[DFT (PBE)] ordered LiZn0.5Cd0.5P (P-4m2) (remark: doubtful): static dielectric constant = 18.5
[r2SCAN meta-GGA] Mg2Zn3CdO6 (Cm): static dielectric constant = 8.1
[DFT (PBEsol)] GaAlNP (Pmc2_1) (remark: doubtful): static dielectric constant = 12.6
[DFT (PBEsol)] Mg3ZnS4 (Cmmm): static dielectric constant = 22.4
[DFT (PBEsol)] YInGaAlN4 (Cm): static dielectric constant = 12.1
[DFT (PBE)] CeHf3O8 (Pm-3m): static dielectric constant = 45.7
[DFT (PBEsol)] GaInN2 (C2/m) (remark: doubtful): static dielectric constant = 49.1
[DFT (PBEsol)] Sc3BiO6 (R3): static dielectric constant = 28.1